Computed values

Pb3S2Se(100) surface (Immm), 6.3 Å thin film
functional: GGA-PBEsol
surface energy γ: 0.6 J/m^2

NaFeF3(100) surface (Pnma), 5.7 Å thin film
functional: GGA-PBEsol
magnetization M: 0.8 μB/atom